At the ωB97M-V/SMD//B3LYP-D4 level, the aqueous-phase oxidation of SiH(GeH3)(SiH3)-GeH3 (a cluster representing SiGe) at the Si-Ge bond by the HO2⁻ ion (stepwise oxidative pathway, 1 M etchant, 3 added explicit waters) (remark: this method missed its lab check; ωB97M-V's barriers for Ge and SiGe are far above those from measured etch rates) shows a gas-phase electronic part of the Gibbs energy barrier at 25 °C of -89.0 kJ/mol, a continuum solvation part of the Gibbs energy barrier at 25 °C of 86.4 kJ/mol, a zero-point part of the Gibbs energy barrier at 25 °C of 2.9 kJ/mol, a thermal enthalpy part of the Gibbs energy barrier at 25 °C of 2.1 kJ/mol and an entropic (-TΔS) part of the Gibbs energy barrier at 25 °C of 50.1 kJ/mol. According to ωB97M-V/SMD//B3LYP-D4, the aqueous cleavage of the Si-O bond of Si(OH)2-O in the ring Si(OH)2O(SiH2O)2 (a cluster model of strained SiO2) by H3PO4 (3 further explicit waters, etchant at 1 mol/L, associative path) (remark: this method missed its lab check) has a gas-phase electronic part of the Gibbs energy barrier at 25 °C of -24.5 kJ/mol, a continuum solvation part of the Gibbs energy barrier at 25 °C of 39.2 kJ/mol, a zero-point part of the Gibbs energy barrier at 25 °C of 2.9 kJ/mol, a thermal enthalpy part of the Gibbs energy barrier at 25 °C of -5.6 kJ/mol and an entropic (-TΔS) part of the Gibbs energy barrier at 25 °C of 67.8 kJ/mol. At the ωB97M-V/SMD//B3LYP-D4 level, the aqueous oxidation of the In-As bond of InCl2(H2O)-AsH2 (a cluster model of InAs) by H2O2 (3 further explicit waters, etchant at 1 mol/L, multistep oxidation) (remark: this method missed its lab check; B3LYP-D4 and ωB97M-V disagree, so the saddle may be misplaced; probably too high, as this functional overestimates saddles with a long O-O bond; the metal has fewer neighbors than in many solids, so may react far more easily than its film; the metal may hold too few waters; ωB97M-V's barriers on metals are below measured ones) shows a gas-phase electronic part of the Gibbs energy barrier at 25 °C of -4.4 kJ/mol, a continuum solvation part of the Gibbs energy barrier at 25 °C of 66.9 kJ/mol, a zero-point part of the Gibbs energy barrier at 25 °C of -0.3 kJ/mol, a thermal enthalpy part of the Gibbs energy barrier at 25 °C of -0.3 kJ/mol and an entropic (-TΔS) part of the Gibbs energy barrier at 25 °C of 54.6 kJ/mol. According to ωB97M-V/SMD//B3LYP-D4, the aqueous cleavage of the Si-O bond of SiF2-O in the ring SiF2O(SiH2O)3 (a cluster model of SiO2) by HF (extra explicit waters: 3, etchant: 1 M, mechanism: associative) (remark: this method missed its lab check) has a gas-phase electronic part of the Gibbs energy barrier at 25 °C of 39.9 kJ/mol, a continuum solvation part of the Gibbs energy barrier at 25 °C of -64.0 kJ/mol, a zero-point part of the Gibbs energy barrier at 25 °C of 9.2 kJ/mol, a thermal enthalpy part of the Gibbs energy barrier at 25 °C of -1.2 kJ/mol and an entropic (-TΔS) part of the Gibbs energy barrier at 25 °C of 58.4 kJ/mol. At the ωB97M-V/SMD//B3LYP-D4 level, aqueous-phase Si–O bond scission in the SiO2 model cluster Si(OSiH3)F2-OSiH3 by H2O with the assistance of H2PO4⁻ (extra explicit waters: 3, etchant: 1 M, mechanism: associative) (remark: this method missed its lab check) shows a gas-phase electronic part of the Gibbs energy barrier at 25 °C of -94.5 kJ/mol, a continuum solvation part of the Gibbs energy barrier at 25 °C of 69.6 kJ/mol, a zero-point part of the Gibbs energy barrier at 25 °C of 7.3 kJ/mol, a thermal enthalpy part of the Gibbs energy barrier at 25 °C of -0.7 kJ/mol and an entropic (-TΔS) part of the Gibbs energy barrier at 25 °C of 59.2 kJ/mol. According to ωB97M-V/SMD//B3LYP-D4, aqueous-phase Si–N bond cleavage by H2O in the silicon nitride model cluster Si(NH2)(OH)2-N(SiH3)2 (extra explicit H2O: 3, medium: pure water, mechanism: associative) (remark: this method missed its lab check; ωB97M-V's Si-N barriers are far below those from measured etch rates) has a gas-phase electronic part of the Gibbs energy barrier at 25 °C of 46.7 kJ/mol, a continuum solvation part of the Gibbs energy barrier at 25 °C of -29.1 kJ/mol, a zero-point part of the Gibbs energy barrier at 25 °C of 0.3 kJ/mol, a thermal enthalpy part of the Gibbs energy barrier at 25 °C of -2.3 kJ/mol and an entropic (-TΔS) part of the Gibbs energy barrier at 25 °C of 49.2 kJ/mol. According to ωB97M-V/SMD//B3LYP-D4, the aqueous-phase reaction SiH(GeH3)2-SiH3 + F⁻ (Si–Si cleavage, SiGe cluster model) (extra explicit waters: 3, etchant: 1 M, mechanism: associative) (remark: this method missed its lab check) has a gas-phase electronic part of the Gibbs energy barrier at 25 °C of -29.8 kJ/mol, a continuum solvation part of the Gibbs energy barrier at 25 °C of 86.2 kJ/mol, a zero-point part of the Gibbs energy barrier at 25 °C of -3.8 kJ/mol, a thermal enthalpy part of the Gibbs energy barrier at 25 °C of -2.4 kJ/mol and an entropic (-TΔS) part of the Gibbs energy barrier at 25 °C of 61.4 kJ/mol. According to ωB97M-V/SMD//B3LYP-D4, the reaction of H3O⁺(aq) with the SiCN model cluster Si(CH3)3-NHSiH3 that hydrolyzes the Si–N bond (extra explicit waters: 3, etchant: 1 M, mechanism: associative) (remark: this method missed its lab check; ωB97M-V's Si-N barriers are far below those from measured etch rates) has a gas-phase electronic part of the Gibbs energy barrier at 25 °C of -57.3 kJ/mol, a continuum solvation part of the Gibbs energy barrier at 25 °C of 20.0 kJ/mol, a zero-point part of the Gibbs energy barrier at 25 °C of 16.4 kJ/mol, a thermal enthalpy part of the Gibbs energy barrier at 25 °C of -0.8 kJ/mol and an entropic (-TΔS) part of the Gibbs energy barrier at 25 °C of 54.2 kJ/mol. According to ωB97M-V/SMD//B3LYP-D4, the combined attack of HF and H3O⁺ on a Si(NH2)3-N(CH3)2 cluster representing SiCN with Si–N bond rupture in aqueous medium (with 3 extra water molecules treated explicitly, 1 mol L⁻¹ preassembled etchant, via an associative pathway) (remark: this method missed its lab check; probably overstates the barrier, as another protonated group would leave first; ωB97M-V's Si-N barriers are far below those from measured etch rates) has a gas-phase electronic part of the Gibbs energy barrier at 25 °C of 20.2 kJ/mol, a continuum solvation part of the Gibbs energy barrier at 25 °C of 49.3 kJ/mol, a zero-point part of the Gibbs energy barrier at 25 °C of -17.4 kJ/mol, a thermal enthalpy part of the Gibbs energy barrier at 25 °C of 4.6 kJ/mol and an entropic (-TΔS) part of the Gibbs energy barrier at 25 °C of -11.6 kJ/mol. At the ωB97M-V/SMD//B3LYP-D4 level, the breaking of the Si-O bond in Si(OH)2F-OH with HF2⁻ as the aqueous etching species (extra explicit waters: 3, etchant: 1 M, mechanism: associative) (remark: this method missed its lab check) shows a gas-phase electronic part of the Gibbs energy barrier at 25 °C of -105.1 kJ/mol, a continuum solvation part of the Gibbs energy barrier at 25 °C of 67.5 kJ/mol, a zero-point part of the Gibbs energy barrier at 25 °C of 12.6 kJ/mol, a thermal enthalpy part of the Gibbs energy barrier at 25 °C of -3.0 kJ/mol and an entropic (-TΔS) part of the Gibbs energy barrier at 25 °C of 57.3 kJ/mol. At the ωB97M-V/SMD//B3LYP-D4 level, the aqueous-phase oxidation of GeH(GeH3)2-SiH3 (a cluster representing SiGe) at the Ge-Si bond by the HO2⁻ ion (stepwise oxidative pathway, 1 M etchant, 3 added explicit waters) (remark: this method missed its lab check; ωB97M-V's barriers for Ge and SiGe are far above those from measured etch rates) shows a gas-phase electronic part of the Gibbs energy barrier at 25 °C of -115.6 kJ/mol, a continuum solvation part of the Gibbs energy barrier at 25 °C of 106.4 kJ/mol, a zero-point part of the Gibbs energy barrier at 25 °C of 3.9 kJ/mol, a thermal enthalpy part of the Gibbs energy barrier at 25 °C of 1.6 kJ/mol and an entropic (-TΔS) part of the Gibbs energy barrier at 25 °C of 49.6 kJ/mol. At the ωB97M-V/SMD//B3LYP-D4 level, the aqueous cleavage of the Ti-N bond of Ti(OH)3-NH2 (a cluster model of the oxidised surface of a nitride of Ti) by HF with H3O⁺ (3 further explicit waters, etchant at 1 mol/L, its parts already together, a path on which the metal first binds the new group) (remark: this method missed its lab check; the metal has fewer neighbors than in many solids, so may react far more easily than its film; the metal may hold too few waters; ωB97M-V's barriers on metals are below measured ones) shows a gas-phase electronic part of the Gibbs energy barrier at 25 °C of 54.8 kJ/mol, a continuum solvation part of the Gibbs energy barrier at 25 °C of -6.7 kJ/mol, a zero-point part of the Gibbs energy barrier at 25 °C of -5.2 kJ/mol, a thermal enthalpy part of the Gibbs energy barrier at 25 °C of -1.1 kJ/mol and an entropic (-TΔS) part of the Gibbs energy barrier at 25 °C of 1.5 kJ/mol. At the ωB97M-V/SMD//B3LYP-D4 level, the aqueous cleavage of the Si-Ge bond of SiH-Ge at a corner of a ten-atom cage cut from silicon and capped with H, as on a (111) face, with Si elsewhere (a cluster model of SiGe) by OH⁻ (adduct-free direct pathway, 1 M etchant, 3 added explicit waters) (remark: this method missed its lab check; ωB97M-V's barriers for Ge and SiGe are far above those from measured etch rates) shows a gas-phase electronic part of the Gibbs energy barrier at 25 °C of -87.9 kJ/mol, a continuum solvation part of the Gibbs energy barrier at 25 °C of 87.0 kJ/mol, a zero-point part of the Gibbs energy barrier at 25 °C of -0.5 kJ/mol, a thermal enthalpy part of the Gibbs energy barrier at 25 °C of 0.4 kJ/mol and an entropic (-TΔS) part of the Gibbs energy barrier at 25 °C of 53.6 kJ/mol. According to ωB97M-V/SMD//B3LYP-D4, the reaction SiHF2-SiH3 + H2O (Si-Si cleavage, aqueous, Si cluster model) (extra explicit H2O: 3, medium: pure water, mechanism: associative) (remark: this method missed its lab check) has a gas-phase electronic part of the Gibbs energy barrier at 25 °C of 110.0 kJ/mol, a continuum solvation part of the Gibbs energy barrier at 25 °C of -68.5 kJ/mol, a zero-point part of the Gibbs energy barrier at 25 °C of -0.5 kJ/mol, a thermal enthalpy part of the Gibbs energy barrier at 25 °C of -1.4 kJ/mol and an entropic (-TΔS) part of the Gibbs energy barrier at 25 °C of 44.4 kJ/mol. At the ωB97M-V/SMD//B3LYP-D4 level, the aqueous cleavage of the Hf-O bond of Hf(OH)3-OY(OH)2(H2O) (a cluster model of doped or mixed HfO2) by HF2⁻ (3 additional explicit waters, etchant concentration 1 mol/L, via initial coordination of the entering group to the metal) (remark: this method missed its lab check; rough, as its top isn't a saddle; the metal has fewer neighbors than in many solids, so may react far more easily than its film; the metal may hold too few waters; ωB97M-V's barriers on metals are below measured ones; forms with a further bridge, which can be much lower, were left out) shows a gas-phase electronic part of the Gibbs energy barrier at 25 °C of 67.9 kJ/mol, a continuum solvation part of the Gibbs energy barrier at 25 °C of -7.5 kJ/mol, a zero-point part of the Gibbs energy barrier at 25 °C of -5.5 kJ/mol, a thermal enthalpy part of the Gibbs energy barrier at 25 °C of 0.2 kJ/mol and an entropic (-TΔS) part of the Gibbs energy barrier at 25 °C of -1.4 kJ/mol. At the ωB97M-V/SMD//B3LYP-D4 level, the breaking of the silicon-silicon bond in SiH2(OH)-Si(OH)3 (a molecular model of silicon) by the F⁻ ion in water (extra explicit waters: 3, etchant: 1 M, mechanism: associative) (remark: this method missed its lab check) shows a gas-phase electronic part of the Gibbs energy barrier at 25 °C of -119.7 kJ/mol, a continuum solvation part of the Gibbs energy barrier at 25 °C of 110.0 kJ/mol, a zero-point part of the Gibbs energy barrier at 25 °C of 16.8 kJ/mol, a thermal enthalpy part of the Gibbs energy barrier at 25 °C of -5.9 kJ/mol and an entropic (-TΔS) part of the Gibbs energy barrier at 25 °C of 66.0 kJ/mol. At the ωB97M-V/SMD//B3LYP-D4 level, the wet-etch step in which aqueous HF2⁻ breaks the Si(OH)-Si bond at a Si(111)-like corner of the H-capped Si10 cage (extra explicit waters: 3, etchant: 1 M, mechanism: associative) (remark: this method missed its lab check) shows a gas-phase electronic part of the Gibbs energy barrier at 25 °C of -71.6 kJ/mol, a continuum solvation part of the Gibbs energy barrier at 25 °C of 89.3 kJ/mol, a zero-point part of the Gibbs energy barrier at 25 °C of -2.4 kJ/mol, a thermal enthalpy part of the Gibbs energy barrier at 25 °C of -1.7 kJ/mol and an entropic (-TΔS) part of the Gibbs energy barrier at 25 °C of 60.1 kJ/mol. At the ωB97M-V/SMD//B3LYP-D4 level, the aqueous cleavage of the Si-O bond of Si(OH)F2-OSiH3 (a cluster model of SiO2) by water (helped by H2SO4) (3 further explicit waters, etchant at 1 mol/L, its parts already together, associative path) (remark: this method missed its lab check) shows a gas-phase electronic part of the Gibbs energy barrier at 25 °C of -74.3 kJ/mol, a continuum solvation part of the Gibbs energy barrier at 25 °C of 58.6 kJ/mol, a zero-point part of the Gibbs energy barrier at 25 °C of 11.4 kJ/mol, a thermal enthalpy part of the Gibbs energy barrier at 25 °C of -1.3 kJ/mol and an entropic (-TΔS) part of the Gibbs energy barrier at 25 °C of 56.9 kJ/mol. According to ωB97M-V/SMD//B3LYP-D4, aqueous-phase Si–O bond scission in the SiO2 model cluster Si(OSiH3)(OH)2-OSiH3 by H2O with the assistance of H2PO4⁻ (extra explicit waters: 3, etchant: 1 M, mechanism: associative) (remark: this method missed its lab check) has a gas-phase electronic part of the Gibbs energy barrier at 25 °C of -66.5 kJ/mol, a continuum solvation part of the Gibbs energy barrier at 25 °C of 72.1 kJ/mol, a zero-point part of the Gibbs energy barrier at 25 °C of -2.7 kJ/mol, a thermal enthalpy part of the Gibbs energy barrier at 25 °C of -2.2 kJ/mol and an entropic (-TΔS) part of the Gibbs energy barrier at 25 °C of 60.9 kJ/mol. At the ωB97M-V/SMD//B3LYP-D4 level, the aqueous cleavage of the Si-N bond of SiCl(OH)2-NHSiH3 (a cluster model of nitride with leftover Cl) by H3PO4 (extra explicit waters: 3, etchant: 1 M, mechanism: associative) (remark: this method missed its lab check; ωB97M-V's Si-N barriers are far below those from measured etch rates) shows a gas-phase electronic part of the Gibbs energy barrier at 25 °C of -127.1 kJ/mol, a continuum solvation part of the Gibbs energy barrier at 25 °C of 91.9 kJ/mol, a zero-point part of the Gibbs energy barrier at 25 °C of 11.7 kJ/mol, a thermal enthalpy part of the Gibbs energy barrier at 25 °C of -4.4 kJ/mol and an entropic (-TΔS) part of the Gibbs energy barrier at 25 °C of 66.5 kJ/mol. According to ωB97M-V/SMD//B3LYP-D4, aqueous In-As scission with HBr as the etching species (In(OH)2(H2O)-AsH2 cluster for InAs) (route starting with metal binding of the new group, in 1 M pre-associated etchant with 3 extra explicit solvent waters) (remark: this method missed its lab check; the metal has fewer neighbors than in many solids, so may react far more easily than its film; the metal may hold too few waters; ωB97M-V's barriers on metals are below measured ones) has a gas-phase electronic part of the Gibbs energy barrier at 25 °C of 140.3 kJ/mol, a continuum solvation part of the Gibbs energy barrier at 25 °C of -32.4 kJ/mol, a zero-point part of the Gibbs energy barrier at 25 °C of -11.1 kJ/mol, a thermal enthalpy part of the Gibbs energy barrier at 25 °C of -4.0 kJ/mol and an entropic (-TΔS) part of the Gibbs energy barrier at 25 °C of 9.9 kJ/mol. According to ωB97M-V/SMD//B3LYP-D4, the reaction of HF with the Si native oxide cluster model Si(OSiH3)3-H in water, breaking the Si–H bond (extra explicit waters: 3, etchant: 1 M, mechanism: associative) (remark: this method missed its lab check) has a gas-phase electronic part of the Gibbs energy barrier at 25 °C of 48.0 kJ/mol, a continuum solvation part of the Gibbs energy barrier at 25 °C of -21.4 kJ/mol, a zero-point part of the Gibbs energy barrier at 25 °C of -1.1 kJ/mol, a thermal enthalpy part of the Gibbs energy barrier at 25 °C of -1.7 kJ/mol and an entropic (-TΔS) part of the Gibbs energy barrier at 25 °C of 59.6 kJ/mol. At the ωB97M-V/SMD//B3LYP-D4 level, the reaction of H3O⁺(aq) with the SiCN model cluster Si(CH3)(OH)2-NHSiH3 that hydrolyzes the Si–N bond (extra explicit waters: 3, etchant: 1 M, mechanism: associative) (remark: this method missed its lab check; ωB97M-V's Si-N barriers are far below those from measured etch rates) shows a gas-phase electronic part of the Gibbs energy barrier at 25 °C of -84.5 kJ/mol, a continuum solvation part of the Gibbs energy barrier at 25 °C of 47.3 kJ/mol, a zero-point part of the Gibbs energy barrier at 25 °C of 14.4 kJ/mol, a thermal enthalpy part of the Gibbs energy barrier at 25 °C of -7.6 kJ/mol and an entropic (-TΔS) part of the Gibbs energy barrier at 25 °C of 71.1 kJ/mol. At the ωB97M-V/SMD//B3LYP-D4 level, Si–O bond scission by H3PO4(aq) in the Si(OH)3-OB(OH)2 cluster model of borosilicate glass (extra explicit waters: 3, etchant: 1 M, mechanism: associative) (remark: this method missed its lab check) shows a gas-phase electronic part of the Gibbs energy barrier at 25 °C of -94.8 kJ/mol, a continuum solvation part of the Gibbs energy barrier at 25 °C of 87.5 kJ/mol, a zero-point part of the Gibbs energy barrier at 25 °C of 6.5 kJ/mol, a thermal enthalpy part of the Gibbs energy barrier at 25 °C of -6.0 kJ/mol and an entropic (-TΔS) part of the Gibbs energy barrier at 25 °C of 69.0 kJ/mol. According to ωB97M-V/SMD//B3LYP-D4, the aqueous cleavage of the In-O bond of In(OH)2(H2O)-OGa(OH)2(H2O) (a cluster model of an oxide of In, Ga, Zn or Sn, such as IGZO or ITO) by HF (3 additional explicit waters, etchant concentration 1 mol/L, via initial coordination of the entering group to the metal) (remark: this method missed its lab check; the metal has fewer neighbors than in many solids, so may react far more easily than its film; the metal may hold too few waters; ωB97M-V's barriers on metals are below measured ones; forms with a further bridge, which can be much lower, were left out) has a gas-phase electronic part of the Gibbs energy barrier at 25 °C of 65.9 kJ/mol, a continuum solvation part of the Gibbs energy barrier at 25 °C of -20.9 kJ/mol, a zero-point part of the Gibbs energy barrier at 25 °C of -4.5 kJ/mol, a thermal enthalpy part of the Gibbs energy barrier at 25 °C of -2.3 kJ/mol and an entropic (-TΔS) part of the Gibbs energy barrier at 25 °C of 3.9 kJ/mol. According to ωB97M-V/SMD//B3LYP-D4, the aqueous Si(NHSiH3)(OSiH3)(OH)-OSiH3 + H3PO4 reaction (Si–O cleavage, silicon oxynitride cluster model) (extra explicit waters: 3, etchant: 1 M, mechanism: associative) (remark: this method missed its lab check) has a gas-phase electronic part of the Gibbs energy barrier at 25 °C of -62.2 kJ/mol, a continuum solvation part of the Gibbs energy barrier at 25 °C of 40.6 kJ/mol, a zero-point part of the Gibbs energy barrier at 25 °C of 19.3 kJ/mol, a thermal enthalpy part of the Gibbs energy barrier at 25 °C of -7.5 kJ/mol and an entropic (-TΔS) part of the Gibbs energy barrier at 25 °C of 75.6 kJ/mol. According to ωB97M-V/SMD//B3LYP-D4, the reaction of OH⁻ with Si(OSiH3)3-GeH3 in water, breaking the Si–Ge bond (cluster model of native-oxide-covered SiGe) (extra explicit waters: 3, etchant: 1 M, mechanism: associative) (remark: this method missed its lab check; ωB97M-V's barriers for Ge and SiGe are far above those from measured etch rates) has a gas-phase electronic part of the Gibbs energy barrier at 25 °C of -107.9 kJ/mol, a continuum solvation part of the Gibbs energy barrier at 25 °C of 72.8 kJ/mol, a zero-point part of the Gibbs energy barrier at 25 °C of 14.4 kJ/mol, a thermal enthalpy part of the Gibbs energy barrier at 25 °C of -5.1 kJ/mol and an entropic (-TΔS) part of the Gibbs energy barrier at 25 °C of 69.7 kJ/mol. At the ωB97M-V/SMD//B3LYP-D4 level, aqueous-phase Si–N bond cleavage by H2O in the silicon nitride model cluster Si(NH2)2F-NHSiH3 (extra explicit H2O: 6, medium: pure water, mechanism: associative) (remark: this method missed its lab check; ωB97M-V's Si-N barriers are far below those from measured etch rates) shows a gas-phase electronic part of the Gibbs energy barrier at 25 °C of -2.6 kJ/mol, a continuum solvation part of the Gibbs energy barrier at 25 °C of -7.7 kJ/mol, a zero-point part of the Gibbs energy barrier at 25 °C of 13.6 kJ/mol, a thermal enthalpy part of the Gibbs energy barrier at 25 °C of -7.4 kJ/mol and an entropic (-TΔS) part of the Gibbs energy barrier at 25 °C of 63.8 kJ/mol. According to ωB97M-V/SMD//B3LYP-D4, aq. Br2 oxidation of Ga(OH)2(H2O)-PH2 (Ga-P bond, GaP cluster model) (stepwise oxidative pathway, 1 M etchant, 3 added explicit waters) (remark: this method missed its lab check; rough, as its top isn't a saddle; the metal has fewer neighbors than in many solids, so may react far more easily than its film; the metal may hold too few waters; ωB97M-V's barriers on metals are below measured ones) has a gas-phase electronic part of the Gibbs energy barrier at 25 °C of -153.1 kJ/mol, a continuum solvation part of the Gibbs energy barrier at 25 °C of 93.5 kJ/mol, a zero-point part of the Gibbs energy barrier at 25 °C of 10.4 kJ/mol, a thermal enthalpy part of the Gibbs energy barrier at 25 °C of -3.8 kJ/mol and an entropic (-TΔS) part of the Gibbs energy barrier at 25 °C of 63.1 kJ/mol. According to ωB97M-V/SMD//B3LYP-D4, Ge–Ge bond scission by HF2⁻ in water for the germanium model cluster GeF3–GeH3 (extra explicit waters: 3, etchant: 1 M, mechanism: associative) (remark: this method missed its lab check; B3LYP-D4 and ωB97M-V disagree, so the saddle may be misplaced; ωB97M-V's barriers for Ge and SiGe are far above those from measured etch rates) has a gas-phase electronic part of the Gibbs energy barrier at 25 °C of 140.5 kJ/mol, a continuum solvation part of the Gibbs energy barrier at 25 °C of -10.7 kJ/mol, a zero-point part of the Gibbs energy barrier at 25 °C of -3.4 kJ/mol, a thermal enthalpy part of the Gibbs energy barrier at 25 °C of -3.1 kJ/mol and an entropic (-TΔS) part of the Gibbs energy barrier at 25 °C of 7.2 kJ/mol. According to ωB97M-V/SMD//B3LYP-D4, aqueous-phase scission of the germanium–oxygen bond in Ge(OH)F2-OGe(OH)3 (a molecular model for GeO2) by the HF2⁻ ion (extra explicit waters: 3, etchant: 1 M, mechanism: associative) (remark: this method missed its lab check) has a gas-phase electronic part of the Gibbs energy barrier at 25 °C of 2.4 kJ/mol, a continuum solvation part of the Gibbs energy barrier at 25 °C of 40.3 kJ/mol, a zero-point part of the Gibbs energy barrier at 25 °C of -3.5 kJ/mol, a thermal enthalpy part of the Gibbs energy barrier at 25 °C of 0.2 kJ/mol and an entropic (-TΔS) part of the Gibbs energy barrier at 25 °C of -0.5 kJ/mol. At the ωB97M-V/SMD//B3LYP-D4 level, the aqueous oxidation of the Si-Si bond of SiH2-SiH2 in the ring SiH2(SiH2)3 (a cluster model of amorphous silicon) by peracetic acid (stepwise oxidative pathway, 1 M etchant, 3 added explicit waters) (remark: this method missed its lab check) shows a gas-phase electronic part of the Gibbs energy barrier at 25 °C of 83.2 kJ/mol, a continuum solvation part of the Gibbs energy barrier at 25 °C of -38.7 kJ/mol, a zero-point part of the Gibbs energy barrier at 25 °C of -2.2 kJ/mol, a thermal enthalpy part of the Gibbs energy barrier at 25 °C of 0.1 kJ/mol and an entropic (-TΔS) part of the Gibbs energy barrier at 25 °C of 51.1 kJ/mol.